With HSE06, we obtain for wurtzite carborundum (remark: or more) a smallest HSE06-calculated vertical energy difference between the electron band and the next band near the CB edge of 3 eV and a smallest HSE06 direct gap between the first and second conduction bands near the band edge (up to 5 eV) of 5.00 eV.